First-principles data

According to r2SCAN, an O atom (bonded to 1 In, 1 Ga and 1 Zn; 3.47 Å from the defect) at an O vacancy (charge +2; the missing O was bonded to 2 In and 1 Zn; nearest metals Zn at 2.8 Å, In at 2.9 Å, Zn at 3.2 Å, In at 3.3 Å and Ga at 3.6 Å) in amorphous InGaZnO4 of low density (5.53 g/cm³) (remark: not checked against measurements; a learned potential made the glass; without the cell's charged background, about 0.2 eV higher per unit of positive charge; with the core hole its sign may differ) has an initial-state O 1s core-level binding energy shift relative to the O average in the defect-free film of -0.22 eV and a defect-induced initial-state shift in the O 1s binding energy of the same atom of 0.07 eV.